First-principles data

SevenNet-0 (machine-learned potential) gives yttrium niobate (#13) a bulk modulus of 134 GPa.
Experiment gives AlSb (F-43m) a bulk modulus of 58 GPa (zincblende). PBE+D4 predicts that cubic aluminum antimonide has a bulk modulus of 54 GPa.
PBE gives PdNiSi2 (Pmn21) a bulk modulus of 157 GPa.
EAM (force field) predicts that CuCo₉ (#38) has a bulk modulus of 182 GPa.
Measurements on ZnO (hexagonal, P63mc) find a bulk modulus of 143 GPa (polycrystal, 293 K). PET-OMat-S (machine-learned potential) gives B3 zinc oxide a bulk modulus of 128 GPa.
SevenNet-l3i5+D3(BJ) (machine-learned potential) predicts that Cs₂SBr₃I₃ (#160) has a bulk modulus of 11 GPa.
PBEsol+U predicts that TiHfSrBaO₆ (#47) has a bulk modulus of 175 GPa.
MACE-MPA-0 (machine-learned potential) gives AgCuAl (Imm2) a bulk modulus of 98 GPa.
PBE predicts that Cu₂Li₃Cl₅ (#12) has a bulk modulus of 17 GPa.
PET-MAD-S 1.6 (machine-learned potential) gives In2GaB2AlAs6 (Cm) a bulk modulus of 75 GPa.
PBE gives Si₄GeC₃ (#215) a bulk modulus of 152 GPa.
MACE-MPA-0+D3(BJ) (machine-learned potential) gives ZnMg₂Be₂O₅ (#44) a bulk modulus of 138 GPa.
GFN1-xTB (tight binding) predicts that Al₆AsP₅ (#157) has a bulk modulus of 69 GPa.
rigid-ion Morse (force field) predicts that SnZrSrBaO₆ (#216) has a bulk modulus of 166 GPa.
PBEsol predicts that YSc2N3 (Immm) has a bulk modulus of 194 GPa.
EAM (force field) gives Pd2PtAu2Ag (Amm2) a bulk modulus of 171 GPa.